First-principles data

Task: estimate the r2SCAN+rVV10 result for fcc cobalt(111) on top of vanadium dihydride (111).
Answer: work of separation 2.98 J/m2

Q: What does r²SCAN give for SrPtRuO$_{6}$ [P312]?
A: The quadratic spin-wave dispersion coefficient is 191 meV Å² and the exchange stiffness is 1.2 pJ/m.

Q: What does r2SCAN + spin-orbit coupling give for Y2Co3Ge [P63/mmc]?
A: The magnetic anisotropy energy density is -0.51 MJ/m³ and the anisotropy energy E$_{ani}$ is -0.10 meV per magnetic atom.

Task: estimate the HSE06 + spin-orbit coupling result for CB electrons in 8H-zinc sulfide.
Answer: thermopower S with 1e+18 carriers/cm³ at 300 K -289 μV K⁻¹ and thermopower S with 1e+19 carriers/cm³ at 300 K -118 μV K⁻¹

Q: What does r2SCAN + spin-orbit coupling give for hole transport in BaCu$_{2}$SnS$_{4}$ (CBTS) [P3$_{1}$21] (remark: The undoped crystal's own electrons and holes change the coefficient by 10 μV/K or more up to 10¹⁹ per cm³ at 900 K, and the second set's often at heavier doping and lower temperature too. Those values, of which some even have their sign reversed, hang on the gap, and on giving electrons and holes the same relaxation time. r2SCAN usually makes a gap too narrow. HSE06 gives these bands a gap of 1.60 eV)?
A: The thermopower S with 1e+18 carriers/cm³ at 900 K is -75 μV K⁻¹.

Task: estimate the DD-RSH-CAM result for an antimony-on-aluminum antisite defect in ordered Ga$_{0.875}$Al$_{0.125}$Sb [F$\bar{4}$3m] (remark: further charges may be stable).
Answer: (2+/+) CTL above the VBM 0.43 eV, (2+/+) CTL below the CBM 0.59 eV, (+/0) CTL above the VBM 0.79 eV and (+/0) CTL below the CBM 0.24 eV

Q: What does r²SCAN give for the 197Au Mössbauer spectrum of Y4Au2In5 [P2/m]?
A: The Au quadrupole splitting is 2.63 mm/s, the V$_{zz}$(Au) is 23.3 ×10²¹ V/m² and the electric field gradient asymmetry η at the gold nucleus is 0.63.

Q: What does r2SCAN with HSE06 band edges give for interstitial indium in wurtzite indium nitride [P6$_{3}$mc] (in equilibrium with the phases into which the crystal would decompose) (remark: further charges may be stable)?
A: The formation energy ΔE$_{f}$ with the Fermi level at the center of the bandgap is 1.71 eV.

Q: What does r2SCAN + spin-orbit coupling give for MnFe3Co4 [P4/mmm]?
A: The Mn orbital moment for magnetization along the c axis is 0.014 μ_B and the μ$_{orb}$ of Mn (spins ∥ a) is 0.014 μ_B.

Q: What does r2SCAN+rVV10 give for Ca5Si2Bi2 [Cmce]?
A: The ΔH$_{f}$ is -0.8 eV/atom.

Q: What does r2SCAN + spin-orbit coupling give for Zr$_{5}$Co$_{4}$Pt [P4/mmm]?
A: The magnetic anisotropy energy density is -0.35 MJ/m³ and the anisotropy energy E$_{ani}$ is -0.092 meV per magnetic atom.

Q: What does r2SCAN + spin-orbit coupling give for C$_{11}$H$_{9}$CuIN$_{3}$O [P$\bar{1}$] (remark: The undoped crystal's own electrons and holes change the coefficient by 10 μV/K or more up to 10¹⁹ per cm³ at 900 K, and the second set's often at heavier doping and lower temperature too. Those values, of which some even have their sign reversed, hang on the gap, and on giving electrons and holes the same relaxation time. r2SCAN usually makes a gap too narrow. HSE06 gives these bands a gap of 2.62 eV; The holes are so heavy that they may hop rather than move in bands, which the calculation assumes)?
A: The undoped electrical conductivity over relaxation time along the best-conducting direction at 600 K is 3.6e-05 ×10¹⁸ per Ω m s, the second-largest eigenvalue of the σ/τ tensor at zero doping and 600 K is 1.3e-05 ×10¹⁸ per Ω m s and the undoped σ/τ along the least conducting axis at 600 K is 3.4e-06 ×10¹⁸ per Ω m s.

Task: estimate the HSE06 + spin-orbit coupling result for electrons in Ba5Sb2OSe [P4/mmm].
Answer: thermopower S with 1e+18 carriers/cm³ at 300 K -346 μV K⁻¹, thermopower S with 1e+19 carriers/cm³ at 300 K -163 μV K⁻¹ and thermopower S with 1e+20 carriers/cm³ at 300 K -46 μV K⁻¹

Q: What does HSE06 + spin-orbit coupling give for CsLaZnTe$_{3}$ [Cmcm]?
A: The n$_{i}$(900 K) is 2.9e+14 cm^-3.

Task: estimate the r2SCAN with HSE06 band edges result for a titanium dopant on a niobium site in Nb$_{9}$O$_{21}$(PO$_{4}$) [I$\bar{4}$] (site 8g at 0.11 0.22 -0.01, in the growth that favours it most) (remark: By its imaginary polar vibration the perfect crystal would distort at 0 K, and these numbers are for the undistorted form).
Answer: ΔE$_{f}$(q = +2) with the Fermi energy at the VBM -1.13 eV and ΔE$_{f}$(q = -1) with the Fermi energy at the VBM 2.73 eV

Task: estimate the r²SCAN result for CaRuIrC$_{2}$ [I$\bar{4}$m2].
Answer: V$_{zz}$(Ir) 30.2 ×10²¹ V/m², electric field gradient asymmetry η at the iridium nucleus 0.00, magnitude of the Ir quadrupole coupling constant 595 MHz and highest Ir NQR frequency 298 MHz